Simulation summary

We ran r²SCAN on the Na_i defect in 4H-silicon carbide and found that its distance from the Na atom to its nearest neighbour, C (charge +1) is 2.09 Å.